Simulation summary

With r2SCAN, we obtain for substitutional B on Si sites at the CoSi(001)/TiN(111) interface (B20 CoSi, Ti-terminated TiN) (one solute atom per 1.15 nm², matched at 6:15 surface cells, rotated by 0°, TiN strained by 1.5% and -2.4%) (remark: this method missed its lab check; an idealized interface, with no sites tried inside the TiN; the host has moments that may be an artifact; the interface was relaxed in a higher electronic state; the conductor would break within itself first) a Rice-Wang change in the work of separation per solute atom (negative if embrittling) (solute on the TiN fracture surface) of 2.55 eV and a change in the work of separation per area (solute on the TiN fracture surface) of 0.35 J/m².